Computed values

According to LC-ωPBE-D3(BJ)/SMD//B3LYP-D4, the hafnium silicate model compound SiF3-OHf(OH)3 undergoing neutral Si–O hydrolysis in aqueous medium (3 further explicit waters, in pure water, associative path) (remark: this method missed its lab check; includes the metal's uptake of water; the metal may hold too few waters; forms with a further bridge, which can be much lower, were left out) has a G_rel of the 3rd intermediate (adduct, T = 25 °C, zero at isolated reactants) of -35.5 kJ/mol, a Gibbs free energy of the fourth intermediate (adduct) relative to the separated reactants at 25 °C of -27.9 kJ/mol, a Gibbs free energy of the fifth transition state (Si–O bond cleavage) relative to the separated reactants at 25 °C of -8.0 kJ/mol and a Gibbs free energy change from the separated reactants to the product complex at 25 °C of -47.6 kJ/mol.